Simulation summary

At the r2SCAN+rVV10//rev-vdW-DF2 level, the surface reaction CHCHCCHCO_ads → CHCHCCH_ads + CO_ads over Ir(100) (remark: the same calculation in rev-vdW-DF2 missed its lab check) shows an activation energy from the adsorbed reactant of 0.32 eV.
At the ωB97M-V//ωB97X-D3(BJ) level, the reactant complex of the gas-phase ligand exchange Sn(N(CH3)2)4 + Al(CH3)3 → Sn(N(CH3)2)3(CH3) + Al(N(CH3)2)(CH3)2 (singlet) (remark: not checked against measurements) shows a relative enthalpy ΔH at 298 K (isolated reactants taken as zero) of -113.7 kJ/mol.
According to HSE06 hybrid DFT, C on O's site next to Cl on O's site in α-Al2O3 in R-3c (charge 0, spin 1/2, about C1 symmetry, nucleus: Al with 3 O at 1.76 to 1.87 Å, 1 C at 1.97 Å and 1 Cl at 2.19 Å, 1.97 Å from the atom with the most spin) has a ²⁷Al quadrupolar coupling constant of 11.5 MHz, an asymmetry of the EFG tensor of 0.59, a site spin magnetisation (Voronoi-cell integration) of 0.023 electrons, a site-projected net spin of s character (PAW sphere) of 0.004 electrons, an atomic p spin population ρ_p (PAW sphere) of 0.007 electrons and a d-orbital spin population in the atom's PAW sphere of 0.006 electrons.
According to rev-vdW-DF2, the band of the bend of OH bonded to Si (mixed with the Si-O stretch of OH bonded to Si; motion of the slab's own bonds; the 3rd highest in wavenumber of 3 such; 3 modes per cell) on a-SiO₂ terminated by OH at an areal density of 4.1 nm⁻² (lateral cell size 1.5 nm²) (remark: not checked against measurements; one small patch, and a learned potential made the glass; less sure, as it couples to atoms that were held) has an infrared intensity I_⊥ (per cell, field perpendicular to the surface plane) of 120 km/mol.